## substitutional Tl impurity (Ge or Si site) at the Si0.5Ge0.5-on-Si(001) interface, 1.69×10¹⁴ per cm²
HSE06 hybrid DFT results
remark: the alloy is an ordered stand-in
energy with respect to the main interfacial site when replacing Si in the silicon interior: 0.29 eV
relative energy (Ge site in the 2nd atomic layer of Si0.5Ge0.5 vs. main interface site): 0.08 eV
relative energy (Si site in the 2nd atomic layer of Si0.5Ge0.5 vs. main interface site): 0.00 eV
energy change on moving the impurity from the main interface site to the Si site in the bulk of Si0.5Ge0.5: -0.06 eV

## crystalline Ni on a-HfSiO4
r²SCAN with HSE06 band edges results
remark: a learned potential made the glass; doubtful
barrier height ΦBp: 4.053 eV

## Nb21S8(100)/In(110) junction
r²SCAN+rVV10 results
W_sep: 2.22 J m-2
shortest film–substrate distance: 2.96 Å
contact potential difference Φ(film) − Φ(substrate): -0.06 eV

## AcH2(111)/TiSb2(112) junction
r²SCAN+rVV10 results
W_sep: 1.44 J m-2
shortest film–substrate distance: 3.00 Å
contact potential difference Φ(film) − Φ(substrate): -2.20 eV

## BaCl2(101)/monoclinic ZrO2(110) junction
r²SCAN+rVV10 results
W_sep: 0.87 J m-2
shortest film–substrate distance: 2.53 Å
interface dipole barrier: 0.47 eV

## Bi(0001)/MoSi2(001) (molybdenum disilicide type)
r²SCAN+rVV10 results
W_sep: 0.90 J m-2
Wad (capped at 2γ_metal): 0.62 J m-2
angle of contact: 0 °
interface distance d_int: 2.45 Å

## AlAsSb (Sb content 62.5%)/GaAsSb (Sb content 50%) (substrate: InP(001))
HSE06 + spin-orbit coupling results
CBO (second layer relative to the first layer): -0.383 eV
VBO (first layer relative to the second layer): -0.289 eV
computed energy gap of the first layer: 1.414 eV
computed energy gap of the second layer: 0.741 eV

## amorphous Al0.5Hf0.5O1.07N0.46 on GaN
r²SCAN with hybrid band edges results
remark: a learned potential made the glass
valence band offset (hole barrier): 0.15 eV

## Ca5Si3 on Si(001), with segregated Se
r2SCAN meta-GGA results
interfacial energy γ: -0.47 J m-2

## Fe2O3(10-11)/InTaO4(010) junction
r²SCAN+rVV10 results
W_sep: 1.44 J m-2
shortest film–substrate distance: 2.03 Å
interface dipole barrier: 0.51 eV

## Y2Au/Ga2AsSb(110)
r2SCAN meta-GGA results
interfacial energy γ: -1.21 J m-2

## crystalline Nb3ScC4 on amorphous HfO2
r2SCAN meta-GGA results
remark: a learned potential made the glass
separated-electrode WF: 3.534 eV
unrelaxed work of separation: 1.556 J m-2